| compound | symmetry | system | functional | remark | result |
|---|---|---|---|---|---|
| monoclinic hafnia | - | Sc atom occupying a Hf lattice site adjacent to a Mg atom occupying a Hf lattice site, charge 0, spin 1/2, about C1 symmetry, nucleus: O with 2 Hf at 2.01 to 2.09 Å and 1 Sc at 2.10 Å, 2.56 Å from the atom with the most spin | DFT-HSE06 | - | isotropic ¹⁷O hyperfine coupling a -10.9 MHz; axial ¹⁷O hyperfine coupling b (A∥ = a + 2b) -8.67 MHz; quadrupole coupling eQVzz/h of ¹⁷O 0.65 MHz; field-gradient asymmetry η 0.83; net spin on the atom (in its Voronoi cell) 0.049 electrons; net s spin on the atom (in its PAW sphere) 0.002 electrons |
| α-quartz SiO2(10-10) with 7.6 vicinal silanols per nm² | - | reaction O-H* + InMe3 → O-InMe2* + CH4 (first ligand exchange), 1.31 nm² cell | rev-vdW-DF2//r2SCAN+rVV10 | not checked against measurements | adsorption energy before reaction (negative if bound) -0.60 eV; reaction energy (from the separated reactants to the separated products) -1.97 eV; reaction energy (from the separated reactants to the adsorbed products, before desorption) -2.12 eV; desorption energy of the gaseous product 0.15 eV |
| amorphous oxide of Ga and Zn in the atomic ratio 5:1 | - | O atom (neighbours Ga at 1.77 Å (which has 4 O), Ga at 1.90 Å (5 O); 3.57 Å from the defect) at an O vacancy holding one H (charge -1; as H on metal; the missing O was bonded to 3 Ga; nearest metals Ga at 1.6 Å, Ga at 2.1 Å, Ga at 2.2 Å, Zn at 3.2 Å and Ga at 3.6 Å) | r2SCAN ΔSCF | not checked against measurements; a learned potential made the glass; metals trap two of the electrons; without the cell's charged background, about 0.2 eV higher per unit of positive charge | core-level O 1s binding-energy shift (relative to its element's mean in the defect-free film) -1.23 eV |
| TiO2:In,P (rutile, 1 In_Ti + 1 P_Ti in 16 f.u.) | - | most stable arrangement identified, unstressed, Cm (No. 8), ideal rutile frame with a ≤ b, mechanically clamped monodomain at 0 K | DFT-PBEsol | the same calculation in r2SCAN+rVV10 missed its lab check; the cell is polar, so this may be a frozen ferroelectric's response; undoped rutile TiO2 comes out much too soft | lowest principal static permittivity 127; middle principal static permittivity 128; highest principal static permittivity 211 |
| Th migration in bulk fcc Ir | - | - | DFT-r2SCAN | this method missed its lab check | energy of the substitutional Th above the most stable state of Th there 0.00 eV; energy of the pair of substitutional Th and a vacancy on Ir sites above the most stable state of Th there 0.45 eV |
| amorphous In-Ga-Zn oxide (In:Ga:Zn = 2:1:3) | - | O atom (bonded to 2 In and 2 Zn; 2.64 Å from the defect) at an O vacancy holding one H (charge +1; as H on metal; the missing O was bonded to 3 In and 1 Zn; nearest metals In at 2.0 Å, In at 2.1 Å, Zn at 2.5 Å, In at 2.6 Å and Zn at 3.2 Å) | LAK on r2SCAN geometries | such values missed their lab check; a learned potential made the glass | quadrupole coupling C_Q of ¹⁷O -2.73 MHz |
| bare GaN(10-10) surface | - | ordered monolayer of the phosphonic acid C6H2F5O3P (R-PO(OH)2 → RPO3H* + H*, R = pentafluorophenyl, H* on a surface anion), surface density 3.04 molecules per nm², 1 in each cell | rev-vdW-DF2 | protons moved, so the layer isn't quite the equation's product | mean number of bonds to the surface 2 per molecule; mean bond length from the molecule's O to the surface's Ga 1.85 Å |
| I_S-doped wurtzite CdS (P63mc, 2.78% of S sites, 5.5×10²⁰ cm⁻³) | - | without spin-orbit coupling, r2SCAN+rVV10 cell size and shape kept as before doping, periodically spaced neutral dopants | LAK on r2SCAN geometries | not checked against measurements | band velocity relative to the undoped band's (corrected for the array's band folding, at the Fermi surface) 0.99; spectral weight kept by the unfolded band (at the Fermi surface) 98 %; share of the band on I (at the Fermi surface) 1.1 %; share of the band on the replaced atom before doping (at the Fermi surface) 1.4 % |
| bare Si(100) p(2×2) surface with tilted dimers | - | C atom (in C6H18N3Ti; bonded to 3 H and N; C-N 1.44 Å; one of 5 alike) of the adsorbed product of the step Ti(NMe2)4 → Ti(NMe2)3* + NMe2*, adsorbate coverage of 0.85 per nm² | r2SCAN ΔSCF on r2SCAN+rVV10 geometries | not checked against measurements; the product may have lower forms | core-level C 1s binding-energy shift (relative to C bonded to 3 H and N in gaseous Ti(NMe2)4, a mean over 8 such atoms) 0.23 eV; initial-state part of the C 1s shift (relative to C bonded to 3 H and N in gaseous Ti(NMe2)4, a mean over 8 such atoms) 1.84 eV; final-state (screening) part of the C 1s shift (relative to C bonded to 3 H and N in gaseous Ti(NMe2)4, a mean over 8 such atoms) -1.61 eV |
| normal Si-Si bond with added chlorine near the Si(001)/SiO2 interface in model 2 | - | depth in Si = 1.9 Å, relative to interface 1 | TASK | one site in one model; the defect moves or rebonds away from this site; includes a wider rearrangement of the stack; its rebonding leaves an atom further out short of a bond; the same calculation in HSE06 missed its lab check | transition level above valence band of Si (+1/0) 0.40 eV |
| Ni2Si | Pnma | Zr on Si's site, rich limits set by the pure elements or spontaneous vacancies, ignoring other compounds | optB86b-vdW on r2SCAN geometries | not checked against measurements | solution energy (Ni-rich, Zr from bulk Zr) -0.55 eV; solution energy (Si-rich, Zr from bulk Zr) 1.06 eV |
| octafluorocyclobutane adsorbed on bare wurtzite ZnO(10-10) | - | coverage 0.75 per nm², intact | r2SCAN+rVV10 | - | shortest nonbonded distance from adsorbate F to surface Zn 2.80 Å; largest change in C-F bond length on adsorption 0.016 Å |
| the product complex of the gas-phase protolysis WH3(O)Cl + H2 → WH4(O) + HCl | - | singlet | PBE0-D3(BJ)//ωB97X-D3(BJ) | not checked against measurements | enthalpy at 298 K relative to the separated reactants 110.9 kJ/mol |
| water-induced Si-O bond cleavage of the Si(C6H5)(OH)2-OSiH3 cluster (low-k film or silane monolayer model) in aqueous solution | - | associative pathway in pure water, 3 extra explicit H2O | ωB97M-V/SMD//B3LYP-D4 | this method missed its lab check; the change with temperature is unreliable | Gibbs energy barrier at 80 °C (largest rise from the reactants or any minimum reached first) 98.2 kJ/mol; log10 of the Eyring rate per bond in s⁻¹ (80 °C, in pure water) -1.7; Gibbs energy barrier at 160 °C (largest rise from the reactants or any minimum reached first) 114.0 kJ/mol; log10 of the Eyring rate per bond in s⁻¹ (160 °C, in pure water) -0.8 |
| bare β-Si3N4(0001) | - | C atom (bonded to F and 2 C, and to N of the surface) of intact adsorbed hexafluorobutadiene, coverage 0.67 per nm² | r2SCAN ΔSCF on r2SCAN+rVV10 geometries | its lab check passed, but had no case like this; the surface is metastable, as it has a lower form; at best metastable, as a reacted form is lower | core-level C 1s binding energy (from the vacuum level of the adsorbate-free surface, calibrated to one measured line) 294.85 eV |
| bare Cu(100) surface | - | ordered monolayer of the carboxylic acid C13H23F3O2 (R-COOH → RCOO* + ½ H2, R = 12,12,12-trifluorododecyl), surface density 3.16 molecules per nm², 1 in each cell | r2SCAN+rVV10 on rev-vdW-DF2 geometries | this kind of calculation missed its lab check; such changes were mostly too negative | change in work function on coating -0.22 eV |